Computed values

Formula; Case; Functional; Remark; Bond length Si-H (q = +2) [Å]; Harmonic Si-H stretch wavenumber, charge state +2 [cm⁻¹]; Anharmonically corrected Si-H stretching frequency, q = +2 [cm⁻¹]; Harmonic Si-D stretching-mode wavenumber in the +2 charge state [cm⁻¹]; Anharmonic Si-D stretch wavenumber at charge state +2 [cm⁻¹]
oxygen vacancy with 2 incorporated hydrogen atoms near the interface of monoclinic HfO2(001) on amorphous SiO2; 2.0 Å from interface 1 on the amorphous SiO2 side; r²SCAN; "one site in one model; this method missed its lab check"; 1.459; 2334; 2264; 1679; 1643